{"formula": "bare Mo(110) against amorphous Si3N4 having 4.3 NH2 and 4.3 NH sites per nm²", "case": "initial uptake of bis(ethylbenzene)molybdenum after the inhibitor acetic acid (100 Pa; a layer with a one-molecule gap in each cell wherever it stays), precursor gas at 10 Pa", "xc": "transition-state theory on r²SCAN+rVV10 (no better than guessing on published processes)", "remark": "this method missed its lab check on sticking probabilities; first steps on ideal surfaces, not a film's selectivity; one patch of a glass that a learned potential made; the slab has a lower form; this approach missed its lab check on selectivity; uptake on Si3N4 is rough", "log10 of the uptake selectivity for Mo(110) over Si3N4 (ratio of rates) at 150 °C": 18.8}